Computed values

| crystal | system | method | remark | shortest nonbonded O···H distance between adsorbate O and surface H [Å] | largest adsorption-induced change in C-O bond length [Å] |
|---|---|---|---|---|---|
| CO2 adsorbed on θ-TaN(0001), with a full layer of NH in the places of the next N | coverage 1.12 per nm², intact | r²SCAN+rVV10 | an idealized termination | 2.44 | 0.001 |